Simulation summary

formula	case	functional	remark	result
hydrogenated amorphous silicon, with 10% H (modelled as H12Si108)	reaction Si-H + CH3OH → Si-OCH3 + H2 of one molecule with one Si-H bond, at one 1.5 Å bond picked as typical, with the attacked Si bonded to H at 1.50, Si at 2.38, Si at 2.39 and Si at 2.41 Å, and the leaving H to 1 Si	PBE0-D3(BJ) on r2SCAN+rVV10 geometries	barely checked against measurements; a learned potential made the glass; some cells of the glass have a lower form; probably about 0.2 eV too low, to judge by coupled cluster on molecules	transition-state energy relative to the gas-phase molecule and pristine glass 2.14 eV
amorphous GeSe	reaction Ge-Ge + HF → Ge-F + H-Ge of one molecule with one Ge-Ge bond, at one 2.62 Å bond picked for a low transition state, with the attacked Ge bonded to 2 Se and 2 Ge, and the leaving Ge to 1 Se and 2 Ge at angles of 81° and 101° to the bond	r2SCAN on r2SCAN+rVV10 geometries	barely checked against measurements; a learned potential made the glass; other bonds change too; probably about 0.2 eV too low, to judge by coupled cluster on molecules	transition-state energy relative to the gas-phase molecule and pristine glass 1.04 eV; E_act with respect to the molecule's most favorable state next to the bond 0.68 eV